With r²SCAN, we obtain for monoclinic Li₃SmDy₂Se₆ (space group C2/m) an electron band mass of 0.44 m0.

With r2SCAN+rVV10, we obtain for monoclinic Cu₃InTiTe₄ (space group P2₁/m) an electron band mass of 0.63 m0.

With r2SCAN+rVV10, we obtain for Tl2BiInBr6 (space group R3) an electron band mass of 1.60 m0.

With r²SCAN, we obtain for LiTiCoSn (space group F-43m) an electron band mass of 3.80 m0.

With r2SCAN+rVV10, we obtain for monoclinic Rb₃Ce₂CrS₆ (space group C2/m) an electron band mass of 4.80 m0.

Calculations on monoclinic Na₂CaZn₂S₄ (space group C2/m) with r²SCAN yield an electron band mass of 0.30 m0.

With r²SCAN, we obtain for orthorhombic BaPb₂HgF₈ (space group Pmmm) an electron band mass of 0.92 m0.

Calculations on orthorhombic HoAgZrS₄ (space group Imma) with r²SCAN yield an electron band mass of 0.44 m0.

With r2SCAN+rVV10, we obtain for C16H18Cl2N4 (space group P-1) an electron band mass of 2.10 m0.

Calculations on C18H13ClN2O (space group P-1) with r2SCAN+rVV10 yield an electron band mass of 4.80 m0.

Calculations on SrCrF5 (space group P21/c) with r2SCAN+U yield an electron band mass of 2.50 m0.

With r2SCAN+U, we obtain for spinel zinc ferrite (space group Fd3̄m) an electron band mass of 2.30 m0.

Calculations on rhombohedral K₂LiAlF₆ (space group R3̄m) with r²SCAN yield an electron band mass of 0.57 m0.

With r²SCAN, we obtain for Nb3Sb2Te5 (space group I-43m) an electron band mass of 0.60 m0.

Calculations on Mg3Sn(CO3)4 (space group R32) with r²SCAN yield an electron band mass of 3.20 m0.

Calculations on tetragonal LiAgGa₂Te₄ (space group I4̄) with r2SCAN+rVV10 yield an electron band mass of 0.19 m0.

With r²SCAN, we obtain for Gd2Te4SO14 (space group P-1) an electron band mass of 2.40 m0.

With r2SCAN+rVV10, we obtain for K2DyBiS4 (space group P2/m) an electron band mass of 0.47 m0.

Calculations on rhombohedral TlPb₄Sb₃O₁₃ (space group R3m) with r²SCAN yield an electron band mass of 0.33 m0.

Calculations on monoclinic Li₂CeNpS₄ (space group P2/m) with r²SCAN yield an electron band mass of 0.75 m0.

With r2SCAN+rVV10, we obtain for orthorhombic C₈H₁₂N₂S₂Zn₂ (space group Cmc2₁) an electron band mass of 5.10 m0.

With r2SCAN+rVV10, we obtain for KUI2Br8 (space group P-1) an electron band mass of 3.80 m0.

With r2SCAN+U+rVV10, we obtain for monoclinic K₂PbMnCl₆ (space group C2/m) an electron band mass of 1.20 m0.

With r2SCAN+U, we obtain for MnF3 (space group P21/c) an electron band mass of 2.50 m0.

With r2SCAN+rVV10, we obtain for triclinic C₂₄H₁₆Cl₄I₂N₄O₄Ru₂ (space group P1̄) an electron band mass of 5.90 m0.

With r²SCAN, we obtain for orthorhombic Ca₂AsN₃ (space group Cmce) an electron band mass of 0.80 m0.

With r²SCAN, we obtain for trigonal CaLuIO₆ (space group P3̄1c) an electron band mass of 0.71 m0.

With r2SCAN+U, we obtain for ScZrMoO6 (space group P42nm) an electron band mass of 4.50 m0.

Calculations on monoclinic Li₃Pm₂DyS₆ (space group C2/m) with r²SCAN yield an electron band mass of 0.48 m0.

With r²SCAN, we obtain for orthorhombic indium antimonate (space group Cmmm) an electron band mass of 0.23 m0.

Calculations on monoclinic V₆O₅F₁₉ (space group Cm) with r2SCAN+U+rVV10 yield an electron band mass of 9.70 m0.

Calculations on orthorhombic LiCuUS₄ (space group Imm2) with r²SCAN yield an electron band mass of 4.90 m0.